1. YNb2Pd9 (I4/mmm): r2SCAN meta-GGA colour parameter L* 80, a* coordinate in CIELAB color space -1, CIE b* -1, CIELAB chroma 1
2. Sc2Mg2Pd (I4/mmm): r2SCAN meta-GGA colour parameter L* 80, a* coordinate in CIELAB color space 4, CIE b* 10, CIELAB chroma 11
3. Ti3Au2In3 (P-62m): r2SCAN meta-GGA colour parameter L* 78, a* coordinate in CIELAB color space -1, CIE b* 4, CIELAB chroma 4
4. ZrCo3B2 (R-3m): r2SCAN meta-GGA colour parameter L* 80, a* coordinate in CIELAB color space 0.00, CIE b* 5, CIELAB chroma 5
5. Zr2Cu3Ga4 (Cmce): r2SCAN meta-GGA colour parameter L* 76, a* coordinate in CIELAB color space 3, CIE b* 4, CIELAB chroma 5
6. GdPt2 (Fd-3m): r2SCAN meta-GGA colour parameter L* 81, a* coordinate in CIELAB color space 3, CIE b* -2, CIELAB chroma 4
7. Mg5Bi2 (C2/c): r²SCAN+rVV10 colour parameter L* 84, a* coordinate in CIELAB color space 2, CIE b* -2, CIELAB chroma 3
8. Hf6CuZn5 (Immm): r2SCAN meta-GGA colour parameter L* 79, a* coordinate in CIELAB color space -1, CIE b* 1, CIELAB chroma 1
9. Ni6CuZn (P-6m2): r2SCAN meta-GGA colour parameter L* 85, a* coordinate in CIELAB color space -1, CIE b* 7, CIELAB chroma 7
10. VCr3Al2 (P4mm): r2SCAN meta-GGA colour parameter L* 77, a* coordinate in CIELAB color space 0.00, CIE b* -1, CIELAB chroma 1
11. Ba3Ag4Ge4 (Immm): r2SCAN meta-GGA colour parameter L* 70, a* coordinate in CIELAB color space 5, CIE b* 1, CIELAB chroma 5
12. Y2Ni2Rh5Zn (P4/mbm): r2SCAN meta-GGA colour parameter L* 83, a* coordinate in CIELAB color space 2, CIE b* 6, CIELAB chroma 6